Within PBEsol, Zr2GaS4 (space group P2/m) is found to have a K_0 of 39 GPa.
Within HLE16, BaCaO6Zr2 (space group Imm2, No. 44) is found to have a mean electronic dielectric constant ε_∞ of 4.390 and an orientationally averaged refractive index in the long-wavelength limit of 2.095.
Within PET-MAD-S 1.6 (machine-learned potential), C4Mo7Nb (space group P3m1, No. 156) is found to have a Hill-averaged shear modulus G_H of 103.0 GPa, a Hill-averaged Young's modulus of 272.0 GPa, a highest zone-center phonon frequency of the computed cell of 668.3 cm⁻¹, a ΔH_mix relative to Mo2C (P-3m1) and Nb2C (P-3m1) of -7.909 meV per atom, a Voigt-Reuss-Hill Poisson ratio ν_VRH of 0.321 and a longitudinal sound velocity v_l (polycrystalline) of 6.647 km s⁻¹.
Within GAM, Cd4Hg3S6Se (space group R3m, No. 160) (P = 1 GPa) is found to have a volume of 27 Å³ per atom.